{"formula": "SrNiSi", "sg": "P2_13", "xc": "SevenNet-0 (machine-learned potential)", "bulk elastic modulus [GPa]": 70}
{"formula": "Sc2S2Te", "sg": "Immm", "xc": "MACE-MPA-0 (machine-learned potential)", "bulk elastic modulus [GPa]": 43}
{"formula": "CaSn2", "sg": "R-3m", "xc": "GGA-PBEsol", "bulk elastic modulus [GPa]": 40}
{"formula": "BaY2O4", "sg": "Fd-3m", "xc": "r²SCAN", "bulk elastic modulus [GPa]": 112}
{"formula": "Cs2CaZn2Se2S2", "sg": "C2/m", "xc": "PBE0", "bulk elastic modulus [GPa]": 26}
{"formula": "RhNi2Al3", "sg": "P4/mmm", "xc": "MACE-MPA-0 (machine-learned potential)", "bulk elastic modulus [GPa]": 180}
{"formula": "Pb3S2Se", "sg": "Immm", "xc": "GGA-PBEsol", "bulk elastic modulus [GPa]": 58}
{"formula": "Ta4NiPt", "sg": "I422", "xc": "GGA-PBEsol", "bulk elastic modulus [GPa]": 243}
{"formula": "Sc5Bi2Sb2Te", "sg": "C2/m", "xc": "MACE-MPA-0 (machine-learned potential)", "bulk elastic modulus [GPa]": 62}
{"formula": "Co4PtNi15", "sg": "P4/mmm", "xc": "r²SCAN", "bulk elastic modulus [GPa]": 218}
{"formula": "Ca4FeMnNiC5", "sg": "Cm", "xc": "GGA-PBEsol", "bulk elastic modulus [GPa]": 85}
{"formula": "Y2Rh3Cu", "sg": "R-3m", "xc": "MACE-MPA-0 (machine-learned potential)", "bulk elastic modulus [GPa]": 124}
{"formula": "NaSrLaF6", "sg": "P3", "xc": "GGA-PBEsol", "bulk elastic modulus [GPa]": 69}
{"formula": "Mg4Zn3CdTe8", "sg": "C2", "xc": "PET-OMat-S+D3(BJ) (machine-learned potential)", "bulk elastic modulus [GPa]": 42}
{"formula": "LaRu2GeN", "sg": "Cmcm", "xc": "PET-MAD-S 1.6 (machine-learned potential)", "bulk elastic modulus [GPa]": 154}
{"formula": "CdZn3Se3Te", "sg": "R3m", "xc": "GGA-PBEsol", "bulk elastic modulus [GPa]": 58}
{"formula": "ordered In0.25Ga0.75As", "sg": "Pm-3m", "xc": "r²SCAN", "bulk elastic modulus [GPa]": 80}
{"formula": "TiVMoCo", "sg": "F-43m", "xc": "GGA-PBEsol", "bulk elastic modulus [GPa]": 216}
{"formula": "Sr2CuGa", "sg": "R3m", "xc": "PET-MAD-S 1.6 (machine-learned potential)", "bulk elastic modulus [GPa]": 28}
{"formula": "Al3Ga5N4P4", "sg": "P1", "xc": "PET-MAD-S 1.6 (machine-learned potential)", "bulk elastic modulus [GPa]": 120}
{"formula": "CaPdSeO6", "sg": "P312", "xc": "GGA-PBEsol", "bulk elastic modulus [GPa]": 117}
{"formula": "CdHg6SeS6", "sg": "Imm2", "xc": "Stillinger-Weber (force field)", "bulk elastic modulus [GPa]": 65}
{"formula": "YCu4As2", "sg": "P42/mnm", "xc": "GGA-PBEsol", "bulk elastic modulus [GPa]": 122}
{"formula": "PdInPb", "sg": "Ima2", "xc": "MACE-MPA-0 (machine-learned potential)", "bulk elastic modulus [GPa]": 63}
{"formula": "V8Ga4BC3", "sg": "R3m", "xc": "SevenNet-l3i5 (machine-learned potential)", "bulk elastic modulus [GPa]": 156}
{"formula": "K3Na3Bi2", "sg": "P3m1", "xc": "PET-OMat-S (machine-learned potential)", "bulk elastic modulus [GPa]": 13}
{"formula": "CrPt4", "sg": "I4/m", "xc": "PET-OMat-S (machine-learned potential)", "bulk elastic modulus [GPa]": 209}
{"formula": "ZrSnSe4", "sg": "P2_1/m", "xc": "rVV10", "bulk elastic modulus [GPa]": 33}
{"formula": "CsRbI2Cl12", "sg": "R-3m", "xc": "AM05", "bulk elastic modulus [GPa]": 7}
{"formula": "CsBrF", "sg": "I4/mmm", "xc": "LDA", "bulk elastic modulus [GPa]": 28}
{"formula": "Ta3NbIr5", "sg": "Imm2", "xc": "MACE-MPA-0 (machine-learned potential)", "bulk elastic modulus [GPa]": 264}
{"formula": "Hf5CN4", "sg": "C2/m", "xc": "MACE-MPA-0 (machine-learned potential)", "bulk elastic modulus [GPa]": 279}